BaInP(100) (Pnma, orthorhombic), film thickness 7.6 Å by SG4 → work function 3.13 eV
Sc6Zr2Ag(10-10) (P-62m, hexagonal), film thickness 21.8 Å by DFT (PBEsol) → work function 3.70 eV
HfCrP, (001)-cut slab, thickness ≈ 8 Å, Zr substituted for the outermost Hf by r2SCAN meta-GGA → work function 3.74 eV
Hf2Pd3Ag(110) (P4mm, tetragonal), film thickness 4.8 Å by r²SCAN+SOC → work function 4.13 eV
CuInSn2(110) (P4/mmm, tetragonal), film thickness 9.1 Å by r2SCAN meta-GGA → work function 4.06 eV
Hf2Co2Au(100) (P4/mbm, tetragonal), film thickness 6.9 Å by HSE06 hybrid DFT → work function 3.70 eV
La5YIn6 (Immm), (010) surface, 7.7 Å film by WC → work function 3.16 eV
UCu2P2 (P-3m1), (11-20) surface, 7.7 Å film by DFT-LDA → work function 3.99 eV